Calculated properties

RPBE//rev-vdW-DF2 gives Mo(CO)5 adsorbed on (112)-oriented, Si-terminated tetragonal MoSi2 after predeposition of 15.7 Si atoms per nm² (in-plane cell area 1.65 nm²) (remark: the same calculation in rev-vdW-DF2 missed its lab check on clean surfaces; the search may have missed a lower arrangement of the layer; the layer is metastable) a formation energy taking Mo(s), CH4(g), H2O(g) and H2(g) as the reference states of 9.58 eV and an adsorption energy difference from the bare surface (positive if weaker) of -0.20 eV.
PBEsol on r2SCAN geometries predicts that a neutral C vacancy in ZrC (space group Fm-3m) (rich limits set by the pure elements or spontaneous vacancies, ignoring other compounds) (remark: not checked against measurements) has a defect formation energy (Zr-rich) of 0.00 eV and a defect formation energy (C-rich) of 0.97 eV.
HSE06 (relaxed in HSE06) predicts that interstitial O in amorphous In-Zn oxide (In:Zn = 1:2) (mean over sites, Fermi level at the conduction band minimum, against ½O2) (remark: a learned potential made the glass; not checked against measurements, and a related check on crystals missed) has a formation energy at charge 0 of 0.75 eV, a formation energy at charge -1 of 0.51 eV and a formation energy at charge -2 of -0.60 eV.
RPBE//rev-vdW-DF2 gives adsorbed N(CH3)2 on Si-terminated TaSi2(10-12) (remark: the same calculation in rev-vdW-DF2 missed its lab check) an E_form (ref. CH4(g), NH3(g), H2(g)) of 1.83 eV.
DFT (r2SCAN) gives an O vacancy near the interface of amorphous SiO2 on amorphous InGaZnO4 (0.1 Å into the amorphous SiO2 from interface 2, at a site bonded to 2 In + 1 Si, Fermi level at the VBM of amorphous InGaZnO4, against O2 molecules) (remark: one site in one model; not checked against measurements) a formation energy of the defect with charge q = +1 of 4.38 eV and a formation energy of the defect with charge q = 0 of 4.85 eV.
rev-vdW-DF2 gives the CH3CHCH adsorbate on Ru(10-11) (remark: this method missed its lab check) a ΔE_f [CH4(g)/H2(g) reference] of 1.52 eV.
optB88-vdW//rev-vdW-DF2 predicts that SiOC(CH3)(CHC(CH3)(O)) adsorbed on Si-terminated NiSi2(111) (remark: the same calculation in rev-vdW-DF2 missed its lab check) has a formation energy ΔE_f with respect to gaseous CH4, H2O, SiH4 and H2 of 3.46 eV.
DFT (r2SCAN) predicts that chlorine interstitial defect in amorphous In-Ga-Zn oxide of metal composition In:Ga:Zn = 3:1:1 (at a site where it rests at charge -1 as a chloride ion, with Cl bonded to In at 2.60 Å, In at 2.76 Å, In at 2.80 Å, In at 2.91 Å, Fermi level at the conduction band minimum, against ½Cl2) (remark: a learned potential made the glass; not checked against measurements; one site in one model) has a formation energy at charge -1 of -0.58 eV.
HISS predicts that N on O's site in amorphous InGaZnO4 (cooled at 270 K/ps) (mean over sites, Fermi level at the conduction band minimum, against ½N2 and ½O2) (remark: a learned potential made the glass; not checked against measurements, and a related check on crystals missed) has a formation energy at charge +1 of 6.23 eV and a formation energy at charge -1 of 3.66 eV.
DFT (r2SCAN) predicts that chlorine interstitial defect in amorphous In-Ga-Zn oxide of metal composition In:Ga:Zn = 2:2:1 (at a site where it rests at charge -1 as a chloride ion, with Cl bonded to In at 2.60 Å, In at 2.61 Å, In at 2.65 Å, In at 2.86 Å, Fermi level at the conduction band minimum, against ½Cl2) (remark: a learned potential made the glass; not checked against measurements; one site in one model) has a formation energy at charge -1 of -0.82 eV.
r2SCAN+rVV10//rev-vdW-DF2 gives adsorbed SiH2Cl on Si-terminated Mo5Si3(110) (remark: the same calculation in rev-vdW-DF2 missed its lab check; some starts fell apart, so it may be short-lived) an E_form (ref. SiH4(g), HCl(g), H2(g)) of -2.36 eV.
optB88-vdW//rev-vdW-DF2 gives Co(cyclo[CCHCHCHCH]) adsorbed on Si-terminated CoSi2(111) precovered with 2.0 Co(Cp) per nm² (in-plane cell area 1.49 nm²) (remark: the same calculation in rev-vdW-DF2 missed its lab check on clean surfaces) a formation energy, ΔE_form, using solid Co, CH4 gas and H2 gas as references of 5.20 eV.
rev-vdW-DF2 predicts that Ti(cyclo[CCHCHCHCH]) adsorbed on N/Ti-terminated TiN(100) (remark: this method missed its lab check) has a formation energy, ΔE_form, using solid Ti, CH4 gas and H2 gas as references of 5.93 eV.
hybrid DFT (HSE06) predicts that interstitial O in amorphous In-Ga-Zn oxide (In:Ga:Zn = 3:1:2) (at a site where it rests at charge 0 as a peroxide ion, with O bonded to Zn at 2.16 Å, In at 2.21 Å, In at 2.40 Å, and O bonded to In at 2.12 Å, In at 2.25 Å, Fermi level at the conduction band minimum, against ½O2) (remark: a learned potential made the glass; not checked against measurements, and a related check on crystals missed; one site in one model) has a formation energy at charge 0 of 0.65 eV.
DFT (r2SCAN) gives N on O's site in amorphous In-Zn oxide (In:Zn = 1:5) (at an O site originally bonded to Zn at 1.93 Å, Zn at 1.99 Å, Zn at 2.04 Å, Zn at 2.07 Å, Fermi level at the conduction band minimum, against ½N2 and ½O2) (remark: a learned potential made the glass; not checked against measurements, and a related check on crystals missed; a single hole may be bound too weakly; one site in one model) a formation energy at charge 0 of 4.71 eV.
RPBE//rev-vdW-DF2 predicts that Co(iPr-amd) adsorbed on Co/Si-terminated CoSi(100) (iPr-amd: N,N'-diisopropylacetamidinate) (remark: the same calculation in rev-vdW-DF2 missed its lab check) has a formation energy taking Co(s), CH4(g), NH3(g) and H2(g) as the reference states of 8.77 eV.